First-principles data

Within RPBE, BH₃ adsorbed on Ir(111)-(2×2)-O with 0.25 ML O in fcc hollows (undissociated, 0.98 molecules/nm²) (remark: not checked against measurements; counts from the monomer, though the vapour can be largely dimers; at best metastable, as a reacted form is lower in r2SCAN+rVV10) is found to have an adsorption energy (negative if bound) of -1.13 eV.